First-principles data

[PET-OMAD-S (machine-learned potential)] monoclinic ordered Si0.5Ge0.5 (Pm), (001)-plane biaxial strain: +1%: strain energy Es = 2.253 meV per atom, mean in-plane normal stress in the tension-positive convention = 1.676 GPa
[PBEsol] trigonal Al3PAs2 (P3m1), (0001)-plane biaxial strain: +1.2%: calculated energy band gap = 1.3 eV
[PBE+U] BaCa2Fe6O12 (P-6): cell volume per atom = 11 Å3/atom
[PBEsol] cubic AuHg3 (Pm-3m): density ρ = 16.07 g/cm^3, mean NN distance = 3.079 angstrom, unit-cell parameter a = 4.354 angstrom, average of the 12 shortest interatomic distances from the Hg site = 3.079 angstrom